Simulation summary

AlCl3 adsorbed on Mo(111) by RPBE//rev-vdW-DF2 (remark: the same calculation in rev-vdW-DF2 missed its lab check on binding energies) => adsorption Gibbs free energy ΔG_ads(T, p) at T = 200 °C and p = 10 Pa, harmonic approximation -1.57 eV, adsorption Gibbs free energy ΔG_ads(T, p) at T = 300 °C and p = 10 Pa, harmonic approximation -1.31 eV, adsorption Gibbs free energy ΔG_ads(T, p) at T = 400 °C and p = 10 Pa, harmonic approximation -1.06 eV